Calculated properties

At the r²SCAN level, Pd4Sb3Sn (Imm2) shows a number of 5s electrons per antimony atom in filled states of 1.7, a mean energy of the filled antimony 5s states measured from the Fermi level of -9.70 eV, a number of 5p electrons per antimony atom in filled states of 3.3 and a mean energy of the filled antimony 5p states measured from the Fermi level of -3.62 eV. According to r²SCAN, Ag3O7P2 (Imma) has a number of 4d electrons per silver atom in filled states of 9.7, a VBM-referenced center of mass of the occupied Ag 4d partial DOS of -2.36 eV, a number of 3p electrons per phosphorus atom in filled states of 1.1, a VBM-referenced center of mass of the occupied P 3p partial DOS of -6.52 eV, a number of 2p electrons per oxygen atom in filled states of 5.0 and a VBM-referenced center of mass of the occupied O 2p partial DOS of -4.35 eV.